a single Au adatom on Ta(110) by r2SCAN+rVV10 → shortest interatomic distance to Ta at the equilibrium adsorption site (lowest in energy) 2.67 Å, adatom z coordinate at its ground-state site, with the clean surface's topmost atom at z = 0 2.01 Å, Bader charge in the ground-state adsorption site -0.74 e, absolute Hirshfeld spin moment of the adatom at its most stable site 0.00 Bohr magnetons